spin-polarized r²SCAN+rVV10 on geometries relaxed without spin gives the Pt(111)/wz-Al₀.₆₇Sc₀.₃₃N(0001)/Pt(111) heterostructure under short-circuit conditions (8 cation planes thick, ordered alloy with zigzag chains of the rarer cation, fcc Pt strained to fit the film, abrupt single-domain model, with 1/3 N removed for each outermost cation at its top interface, polarized toward the top interface) (remark: not checked against measurements; includes any change in the interface's reconstruction) an energy change from the stoichiometric interface (relative to N2 at 0 K, uncorrected) of 2.32 eV per N removed.